Computed values

Q: What does r²SCAN give for antifluorite Rb$_2$O (Fm$\bar{3}$m, no. 225) (remark: without LO-TO splitting)?
A: The highest-frequency Γ mode without LO–TO splitting is 179 cm⁻¹.

Q: What does HSE give for D022 TaAl3 (I4/mmm) (+1% biaxial strain in the (001) plane) (remark: without LO-TO splitting)?
A: The highest-frequency Γ mode without LO–TO splitting is 350 cm⁻¹.

Task: estimate the PET-MAD-S 1.6 (machine-learned potential) result for RaPbSO6 (P312) (remark: without LO-TO splitting).
Answer: highest-frequency Γ mode without LO–TO splitting 692 cm⁻¹

Task: estimate the r²SCAN result for beta-Li$_3$Sb (shear strain of +2.4% between the [110] and [001] directions) (remark: without LO-TO splitting).
Answer: highest-frequency Γ mode without LO–TO splitting 353 cm⁻¹

Q: What does r²SCAN give for hexagonal delafossite YCuO$_2$ (-0.5% isotropic strain within the (0001) plane) (remark: without LO-TO splitting)?
A: The highest-frequency Γ mode without LO–TO splitting is 734 cm⁻¹.

Q: What does PET-OMAD-S (machine-learned potential) give for WRu$_5$ (P$\bar{6}$2m, no. 189) (remark: without LO-TO splitting)?
A: The highest-frequency Γ mode without LO–TO splitting is 238 cm⁻¹.

Task: estimate the r²SCAN result for Ag$_2$CdSnSeSTe$_2$ (Cm, no. 8) (remark: without LO-TO splitting).
Answer: highest-frequency Γ mode without LO–TO splitting 294 cm⁻¹

Experimentally, unstrained C (diamond, Fd-3m) has a highest zone-centre phonon of 1332 cm⁻¹ (single crystal, Raman).
Task: estimate the LDA result for C (R-3m) (+1.2% uniaxial strain along [0001]) (remark: doubtful: the k-mesh, or the interpolation on it, may be too coarse; without LO-TO splitting).
Answer: highest-frequency Γ mode without LO–TO splitting 1614 cm⁻¹